At the hybrid DFT (HSE06) level, rhombohedral Ga₇N₃SbAs₃ [R3] shows a formation energy of -0.20 eV/atom.